DFT results

Calculations on a mercury substitutional on indium (Hg_In) (site 2 of 4) in In₄Ga₂AsSb₅ (space group P3m1, trigonal) (1 in every 12 substituted) with DFT-r2SCAN yield a substitution energy E_sub of 0.89 eV.
With r²SCAN+rVV10, we obtain for a nickel substitutional on iron (Ni_Fe) in iron(III) titanate (space group C2/c, monoclinic) (1 in every 8 substituted) (remark: doubtful: it includes the strain energy of another functional's geometry) a substitution energy E_sub of 2.07 eV.
Calculations on Hg substituting for Ag (6-fold site) in Ag2S (space group Cmcm) (1 in 16) with optB86b-vdW (remark: doubtful: it includes the strain energy of another functional's geometry) yield a substitution energy E_sub of 0.81 eV.
With DFT-r2SCAN, we obtain for a platinum substitutional on gallium (Pt_Ga) in Heusler Co₂MnGa (1 in every 8 substituted) a substitution energy E_sub of 0.49 eV.